First-principles data

DFT-r2SCAN gives Ba3La4O9 [R3] a maximum thickness-mode coupling k_t² for longitudinal bulk acoustic waves of 1.9 %, a maximum longitudinal piezoelectric strain coefficient of 8.0 pC/N, a piezoelectric coefficient e33 along the direction of its maximum of 0.97 C/m2, a maximum e31,f of 0.42 C/m2, a g33,max of 25.0 mV m/N and a max. harvester FoM e31,f²/ε of 0.6 GPa.
DFT-r2SCAN predicts that Zn2SiO4 [I-42m] has a maximum thickness-mode coupling k_t² for longitudinal bulk acoustic waves of 2.7 %, a maximum longitudinal piezoelectric strain coefficient of 5.2 pC/N, a piezoelectric coefficient e33 along the direction of its maximum of 0.54 C/m2, a maximum e31,f of 0.56 C/m2, a g33,max of 84.0 mV m/N and a max. harvester FoM e31,f²/ε of 5.2 GPa.
DFT-r2SCAN gives beta-cristobalite SiO2 [I-42d] a maximum thickness-mode coupling k_t² for longitudinal bulk acoustic waves of 0.7 %, a maximum longitudinal piezoelectric strain coefficient of 2.3 pC/N, a piezoelectric coefficient e33 along the direction of its maximum of 0.13 C/m2, a maximum e31,f of 0.21 C/m2, a g33,max of 69.0 mV m/N and a max. harvester FoM e31,f²/ε of 1.2 GPa.
DFT-r2SCAN predicts that Li2SrCaCu2Si2S8 [P1] has a maximum thickness-mode coupling k_t² for longitudinal bulk acoustic waves of 3.5 %, a maximum longitudinal piezoelectric strain coefficient of 25.0 pC/N, a piezoelectric coefficient e33 along the direction of its maximum of 0.55 C/m2, a maximum e31,f of 0.90 C/m2, a g33,max of 190.3 mV m/N and a max. harvester FoM e31,f²/ε of 8.1 GPa.